Computed values

* Si2H6(ads) on surface-fluorinated monoclinic-phase HfO2(-111) with 18.3 F per 100 Å², molecular adsorption, coverage 0.76 nm⁻²: r²SCAN+rVV10 (remark: the surface is metastable, as it has a lower form) shortest H_ads–Hf_surf bond distance 2.27 Å, largest change in d(Si–H) from the free to the adsorbed molecule 0.017 Å, largest Si-Si bond length change, adsorbed minus free molecule 0.003 Å